First-principles data

crystal & system & functional & remark & energy change from the stoichiometric interface (relative to H2 at 0 K, uncorrected) [eV per H added] \\
\hline
ferroelectric Pca2_1 Hf0.5Zr0.5O2(001) film sandwiched between Mo(110) electrodes under short-circuit conditions & thickness 8 cation layers, ordered alloy, bcc-Mo strained to the film's in-plane lattice, single domain, abrupt interfaces, cubic fluorite as the polarization reference, top interface enriched by 1/2 H per outermost cation, polarization pointing down & PBEsol with a finer k-mesh on r2SCAN+rVV10 geometries & not checked against measurements; includes any change in the interface's reconstruction & -0.50 \\
wurtzite Al0.67Sc0.33N(0001) film sandwiched between two Pt(111) electrodes under short-circuit boundary conditions & 8 cation planes thick, ordered alloy with zigzag chains of the rarer cation, fcc Pt strained to fit the film, abrupt single-domain model, with 1/3 H added for each outermost cation at its top interface, polarized away from the top interface & PBEsol with a finer k-mesh on r2SCAN+rVV10 geometries & not checked against measurements; includes any change in the interface's reconstruction & -0.60 \\